{"compound": "InGaZnO₄ (amorphous)", "system": "O atom (neighbours Ga at 1.85 Å (which has 4 O), Ga at 1.89 Å (4 O), In at 2.03 Å (4 O); 2.65 Å from the defect) at an O vacancy (charge +1; the missing O was bonded to 1 In and 2 Ga; nearest metals Ga at 2.2 Å, In at 2.3 Å, Ga at 2.9 Å, In at 2.9 Å and Zn at 3.6 Å)", "method": "LAK on r2SCAN geometries", "remark": "a learned potential made the glass; this form is never the stable one in HSE06", "Ns↑ − Ns↓ in the atom's PAW sphere [electrons]": 0.009, "l = 1 projected spin population in the atom's PAW augmentation sphere [electrons]": 0.057}